* Al(acac)(CH3) adsorbed on Al/Cu-terminated η2-CuAl(001) (axes b < c < a), acac: acetylacetonate: rev-vdW-DF2 d(Al_ads–Cu_surf), shortest 2.40 Å, nearest-neighbour distance from adsorbate Al to surface Al 2.86 Å, d(O_ads–Al_surf), shortest 1.88 Å, d(C_ads–Al_surf), shortest 2.11 Å, internal Al-C bond length of the adsorbate 1.96 Å, longest carbon-carbon bond length in the adsorbate 1.52 Å